HSE06 run on T′-La438 finished: largest local magnetic moment (spin contribution) = 0.800 Bohr magnetons
MN15-L run on cubic Rb2CaCdF6 (Fm-3m), He_i⁰, supercell of 40 atoms finished: calculated largest eigenvalue gap in the neighborhood of the Fermi level = 5.649 eV, calculated highest occupied to lowest unoccupied eigenvalue gap = 5.649 eV
HSEsol run on cubic TiRuNiAl (F-43m), Vac_Ni⁰, supercell of 32 atoms finished: average DOS within approximately ±0.4 eV of the Fermi level = 0.399 states/eV per atom
EAM (force field) run on monoclinic Co5Pt2(100) (C2/m), 8.0 Å thick finished: γ_surf = 2.59 J m⁻²
r2SCAN run on trigonal InGa2PSb2 (P3m1), Cd_Ga (site 1 of 4), 1 out of 12 finished: lattice parameter a = 4.255 Å, c = 21.45 Å, average nearest-neighbor distance at the 4-coordinate dopant site = 2.679 Å, relative change in volume per atom = 0.341 %
HISS run on orthorhombic pentatantalum trisilicide (Ta5Si3) (Fmmm), Ag_Ta (11-fold site), 1 out of 20 finished: average DOS within approximately ±0.4 eV of the Fermi level = 0.243 states/eV per atom
PBEsol run on HfNb2Ga2 (P4/mbm), (100) surface, 7.0 Å film finished: WF = 4.07 eV
HSE06+BSE run on monoclinic NaSbSe2 (C2/m) finished: median optical transition energy = 3.061 eV
MS1 run on triclinic TiSn4S9Se (P1), Vac_S⁰ (site 5 of 9), 30-atom supercell, referenced to the pure elements (remark: doubtful: it includes the strain energy of another functional's geometry) finished: E_form = 1.62 eV
rev-vdW-DF2 run on YRh2Zn2 (P4/mbm), (100) surface, 18.0 Å film finished: calculated band gap E_g = 0.00 eV
LDA run on rhombohedral Ba2ZnAl (R3m) (remark: doubtful: it includes the strain energy of another functional's geometry) finished: ΔE_f = -0.11 eV/atom
HSE06 run on NbVO5 (Pnma), Ir substituting for Nb, 1 in 4 (remark: doubtful: the cell isn't fully relaxed) finished: calculated largest eigenvalue gap in the neighborhood of the Fermi level = 0.951 eV, calculated highest occupied to lowest unoccupied eigenvalue gap = 0.000 eV, total magnetization of the cell = 2 Bohr magnetons, largest local magnetic moment (spin contribution) = 0.930 Bohr magnetons
r2SCAN run on triclinic Sn8Ge2S9Se (P1), Vac_Sn⁰ (site 5 of 8), 40-atom supercell, referenced to the pure elements (remark: doubtful: it includes the strain energy of another functional's geometry) finished: E_form = -0.01 eV
PET-OMat-S (machine-learned potential) run on tetragonal Lu2Cu2In(100) (P4/mbm), 10.9 Å thick finished: γ_surf = 1.18 J m⁻²
vdW-DF run on A15 V3Ir (Pm-3n), Pt_Ir, 25% Pt doping finished: average DOS within approximately ±0.4 eV of the Fermi level = 0.943 states/eV per atom
HSE06 run on Pd2Au3Sn2 (C2/m) finished: average DOS within approximately ±0.2 eV of the Fermi level = 0.236 states/eV per atom
LDA run on Ti2MnFePt2Al2 (P-4m2), neutral Ti-on-Fe antisite, 32-atom cell finished: average DOS within approximately ±0.4 eV of the Fermi level = 0.648 states/eV per atom, spin polarisation in the vicinity of the Fermi level = -1.08 %, total magnetization of the cell = 4.167 Bohr magnetons, largest local magnetic moment (spin contribution) = 1.181 Bohr magnetons
r²SCAN+rVV10 run on orthorhombic Ca2VN3 (Cmc2_1), Va_N⁰ (5-fold site), supercell of 36 atoms finished: total magnetization of the cell = 1 Bohr magnetons, largest local magnetic moment (spin contribution) = 0.555 Bohr magnetons
vdW-DF-cx run on Ba2SrCaTi4O12 (I4mm) (remark: doubtful: it includes the strain energy of another functional's geometry) finished: ΔE_f = -3.49 eV/atom
PBEsol run on orthorhombic Ga2GeO5 (Pnnm), vanadium-for-germanium substitution, 1 out of 4 finished: total magnetization of the cell = 1 Bohr magnetons
HSE06 run on zircon-type ZrSiO4 finished: calculated largest eigenvalue gap in the neighborhood of the Fermi level = 6.545 eV, calculated highest occupied to lowest unoccupied eigenvalue gap = 6.545 eV [experimental value: band gap 6.5 eV (body-centred tetragonal, approximate)]
PET-OMat-S (machine-learned potential) run on tetragonal Sn2SiGe3 (I-4m2) finished: lowest ω_opt(Γ) (< 0 if imaginary) = 52.79 cm-1
LDA run on Sc4Ge3 (I-43d), Si substituting for Ge, 1 in 12 finished: energy of substitution = 0.29 eV
SG4 run on cubic InSnBi (F-43m), Tl_In, 1 out of 8 finished: average DOS within approximately ±0.4 eV of the Fermi level = 0.406 states/eV per atom